Calculated properties

formula & symmetry & functional & result \\
\hline
Ag3ZnF6 & P21/c & r2SCAN & electron effective mass m$_e$* along the a direction 13 m_0 \\
monoclinic C$_{15}$H$_{18}$O$_3$ & C2 & r2SCAN+rVV10 & E_above_hull 182 meV atom⁻¹; crystal binding energy relative to isolated atoms 4.81 eV/atom; density 1.37 g/cc \\
monoclinic RbNa$_3$WO$_5$ & C2/m & r2SCAN & number of electrons in occupied 4p states per Rb atom 6.0; centre of gravity of the occupied Rb 4p states with respect to the top of the valence band -9.26 eV; number of electrons in occupied 5d states per W atom 3.2; centre of gravity of the occupied W 5d states with respect to the top of the valence band -3.79 eV; number of electrons in occupied 2p states per O atom 5.0; centre of gravity of the occupied O 2p states with respect to the top of the valence band -1.88 eV \\
tetragonal Ti$_3$Ni$_4$Sb$_4$ & I$\bar{4}$2m & r2SCAN & ratio of bulk to shear moduli (K/G) 1.82; longitudinal wave speed c$_L$ 5.51 km/s; S-wave velocity V$_S$ 3.10 km/s; mean sound velocity v$_m$ 3.45 km/s; Θ$_D$ 390 K; minimum lattice thermal conductivity 0.94 W/m·K \\